DFT results

[PBEsol ΔSCF on r2SCAN+rVV10 geometries] clean Ru(0001), O atom (bonded to C and Hf) of intact adsorbed Hf(OtBu)4, surface coverage 0.63 nm⁻² (remark: not checked against measurements): core-level O 1s binding-energy shift (relative to O bonded to C and Hf in gaseous Hf(OtBu)4, after adding the adsorbate-free surface's work function) = -0.18 eV
[r2SCAN ΔSCF] a-InZnO (In:Zn = 1:2), O atom (neighbours Zn at 1.97 Å (which has 4 O), In at 2.08 Å (4 O), In at 2.16 Å (5 O), In at 2.55 Å (6 O); 3.02 Å from the defect) at interstitial H (charge -1; as H on metal; nearest metals Zn at 1.7 Å, In at 2.0 Å, Zn at 2.7 Å, In at 2.8 Å and Zn at 2.9 Å) (remark: not checked against measurements; a learned potential made the glass; usually not the lowest form at this charge; includes a lasting rearrangement of the glass; without the cell's charged background, about 0.2 eV higher per unit of positive charge): core-level O 1s binding-energy shift (relative to its element's mean in the defect-free film) = 0.46 eV
[HSE06 ΔSCF] SiO2/Si0.75Ge0.25(001) stack with the Si0.75Ge0.25 coherently strained to silicon, O atom (bonded to 2 Si at 1.57 to 1.75 Å with an angle of 136°; 2.3 Å from the defect's centre; 3.1 Å into the amorphous SiO2 from the interface) at interstitial H (charge -1; 4.5 Å into the amorphous SiO2 from the interface) in a stack (remark: atoms' shifts narrowly missed their lab check; one small model of the interface; the alloy is an ordered stand-in): core-level O 1s binding-energy shift (relative to the mean line inside the amorphous SiO2 without the defect) = -2.71 eV
[r2SCAN ΔSCF] a-InZnO (In:Zn = 5:1), O atom (neighbours Zn at 1.97 Å (which has 4 O), In at 2.10 Å (5 O), Zn at 2.10 Å (4 O), In at 2.33 Å (6 O); 1.61 Å from the defect) at an O vacancy (charge +2; the missing O was bonded to 1 In and 2 Zn; nearest metals Zn at 2.0 Å, Zn at 2.1 Å, In at 2.3 Å, Zn at 3.2 Å and In at 3.6 Å) (remark: not checked against measurements; a learned potential made the glass; without the cell's charged background, about 0.2 eV higher per unit of positive charge): core-level O 1s binding-energy shift (relative to its element's mean in the defect-free film) = 0.38 eV
[PBEsol ΔSCF on HSE06 geometries] As-terminated In0.5Ga0.5As(001)/Al2O3 heterostructure, O atom (bonded to 1 H at 0.96 Å and 2 Al at 1.76 to 1.98 Å; bonded to the added H; 1.3 Å into the amorphous Al2O3 from the interface) at interstitial H (charge +1; 0.3 Å into the amorphous Al2O3 from the interface) in a stack (remark: atoms' shifts narrowly missed their lab check; one small model of the interface; the alloy is an ordered stand-in; includes a wider rearrangement of the stack): core-level O 1s binding-energy shift (relative to the mean line inside the amorphous Al2O3 without the defect) = 1.15 eV, initial-state part of the O 1s shift (relative to the mean line inside the amorphous Al2O3 without the defect) = 1.25 eV, final-state (screening) part of the O 1s shift (relative to the mean line inside the amorphous Al2O3 without the defect) = -0.10 eV
[r2SCAN ΔSCF on HSE06 geometries] amorphous HfO2 on amorphous InGaZn4O7, O atom (bonded to 1 In at 2.00 Å, 1 Hf at 2.00 Å and 1 Zn at 2.04 Å; bonded to the added In; 1.2 Å into the amorphous HfO2 from the interface) at In on Hf's site (charge -1; 0.6 Å into the amorphous HfO2 from the interface) in a stack (remark: atoms' shifts narrowly missed their lab check; one small model of the interface): core-level O 1s binding-energy shift (relative to the same atom without the defect) = -0.38 eV
[HSE06 ΔSCF on r2SCAN+rVV10 geometries] hydroxylated bixbyite Y2O3(111) surface with 3.1 bridging OH groups per nm², O atom (in CH3O3S; bonded to S, and to Y of the surface; one of 3 alike) of the adsorbed product of the step OH* + MeSO3H → O3SMe* + H2O, surface coverage 0.52 nm⁻² (remark: not checked against measurements; the product may have lower forms): core-level O 1s binding-energy shift (relative to O bonded to S in gaseous MeSO3H) = -1.69 eV
[r2SCAN ΔSCF on HSE06 geometries] ZrO2/SiO2 gate stack on Si(001), O atom (bonded to 1 Si at 1.61 Å and 1 Zr at 2.05 Å with an angle of 95°; 2.1 Å from the defect's centre; 2.4 Å into the amorphous SiO2 from the SiO2/ZrO2 interface nearest the channel's upper face) at interstitial H (charge -1; 2.8 Å into the amorphous SiO2 from the Si/SiO2 interface at the channel's upper face) in a stack (remark: atoms' shifts narrowly missed their lab check; one small model of the interface; atoms move off their sites): core-level O 1s binding-energy shift (relative to the same atom without the defect) = -2.27 eV
[PBEsol ΔSCF on r2SCAN+rVV10 geometries] amorphous InGaZnO4 with a surface OH density of 6.9 nm⁻², O atom (in C4H13N2OSn; bonded to H and Sn; donating an H bond to O) of the adsorbed product of the step O-Sn(NMe2)3* + H2O → O-Sn(NMe2)2(OH)* + HNMe2 (earlier: Sn(NMe2)4 binds at O-H and loses NMe2 as HNMe2), surface coverage 0.86 nm⁻² (remark: not checked against measurements; one small patch, and a learned potential made the glass; the surface is metastable, as it has a lower form; the product may have lower forms): core-level O 1s binding-energy shift (relative to O bonded to 2 H in gaseous H2O) = -4.55 eV
[HSE06 ΔSCF on r2SCAN geometries] amorphous In-Ga-Zn oxide (In:Ga:Zn = 3:1:1), O atom (neighbours Ga at 1.80 Å (which has 4 O), In at 2.04 Å (5 O), In at 2.32 Å (6 O); 3.34 Å from the defect) at an O vacancy holding one H (charge -1; as H on metal; the missing O was bonded to 2 In and 2 Zn; nearest metals Zn at 1.7 Å, In at 2.2 Å, Zn at 2.3 Å, In at 2.6 Å and Zn at 3.7 Å) (remark: not checked against measurements; a learned potential made the glass; it may ionize in a larger cell; metals trap two of the electrons, and in HSE06 such forms are almost never as stable as charge +1; without the cell's charged background, about 0.2 eV higher per unit of positive charge): core-level O 1s binding-energy shift (relative to its element's mean in the defect-free film) = -0.14 eV
[r2SCAN ΔSCF on HSE06 geometries] ZrO2 on Al2O3 (both amorphous), O atom (bonded to 3 Zr at 2.06 to 2.11 Å; 3.5 Å from the defect's centre; 4.9 Å into the amorphous ZrO2 from the interface) at interstitial H (charge +1; 5.1 Å into the amorphous ZrO2 from the interface) in a stack (remark: atoms' shifts narrowly missed their lab check; one small model of the interface; includes a wider rearrangement of the stack): core-level O 1s binding-energy shift (relative to the same atom without the defect) = 0.04 eV
[r2SCAN ΔSCF on HSE06 geometries] N-incorporated SiO2 on 4H-SiC(11-20), O atom (bonded to 1 H at 0.97 Å and 2 Si at 1.74 to 1.75 Å; bonded to the added H; 3.3 Å into the amorphous SiO2 from the interface) at interstitial H (charge +1; 3.1 Å into the amorphous SiO2 from the interface) in a stack (remark: atoms' shifts narrowly missed their lab check; one small model of the interface): core-level O 1s binding-energy shift (relative to the same atom without the defect) = 4.24 eV